{"formula": "Ga3Zn3Mg10", "sg": "P-62m", "case": "Sn substitutional on Mg (next to 3 Ga, 2 Mg and 3 Zn), substitution level 1/20", "xc": "r2SCAN", "remark": "doubtful", "mean density of states in a window of roughly ±0.4 eV centred on E_F [states/eV per atom]": 0.314}
{"formula": "Ta2MoAlN2", "sg": "P4/nmm", "xc": "r2SCAN", "mean density of states in a window of roughly ±0.4 eV centred on E_F [states/eV per atom]": 0.293}
{"formula": "Sc5Si3", "sg": "P6_3/mcm", "case": "Ba substitutional on Sc (8-fold site), substitution level 1/20", "xc": "MS-B86bl", "mean density of states in a window of roughly ±0.4 eV centred on E_F [states/eV per atom]": 0.585}
{"formula": "ordered Zr0.2Ti0.8", "sg": "C2/m", "case": "W substitutional on Ti, substitution level 1/24", "xc": "TM", "mean density of states in a window of roughly ±0.4 eV centred on E_F [states/eV per atom]": 1.537}
{"formula": "Al2La6NO", "sg": "Fm-3m", "case": "Ga substitutional on Al, substitution level 1/8", "xc": "r2SCAN", "mean density of states in a window of roughly ±0.4 eV centred on E_F [states/eV per atom]": 0.527}
{"formula": "Hf4ZrC4N", "sg": "R3m", "xc": "HSE06", "mean density of states in a window of roughly ±0.4 eV centred on E_F [states/eV per atom]": 0.116}
{"formula": "Zr2CoNiSb2", "sg": "Fdd2", "xc": "r2SCAN", "mean density of states in a window of roughly ±0.4 eV centred on E_F [states/eV per atom]": 0.459}
{"formula": "Sn2Pt4YCa", "sg": "P-6m2", "case": "neutral Pt vacancy (next to 1 Ca, 4 Pt, 3 Sn and 3 Y), 32-site supercell", "xc": "HSE12s", "mean density of states in a window of roughly ±0.4 eV centred on E_F [states/eV per atom]": 0.424}
{"formula": "ordered TiSi0.75Ge0.25", "sg": "P2/m", "xc": "optB88-vdW", "mean density of states in a window of roughly ±0.4 eV centred on E_F [states/eV per atom]": 0.587}
{"formula": "Mn2CuS4", "sg": "I4_1/amd", "case": "Co substitutional on Mn, substitution level 1/8", "xc": "r2SCAN", "mean density of states in a window of roughly ±0.4 eV centred on E_F [states/eV per atom]": 0.344, "spin polarization near the Fermi level [%]": 88.88, "M_tot per cell [Bohr magnetons]": 24, "largest single-site spin moment (m_max) [Bohr magnetons]": 3.655}
{"formula": "YLuNi2In4", "sg": "Amm2", "xc": "optB86b-vdW", "mean density of states in a window of roughly ±0.4 eV centred on E_F [states/eV per atom]": 0.465}
{"formula": "ordered W0.8Mo0.2C", "sg": "P-6m2", "case": "O substitutional on C (site 1 of 3), with 20% oxygen", "xc": "HSE06", "mean density of states in a window of roughly ±0.4 eV centred on E_F [states/eV per atom]": 0.123}